{"compound": "NaLiSrBr4", "space_group": "Cm", "method": "DFT-r2SCAN", "remark": "doubtful: the cell and its end members may not have kept one structure", "mixing energy relative to Li₂SrBr₄ and Na₂SrBr₄ in the C2/m structure [meV per atom]": 10.38}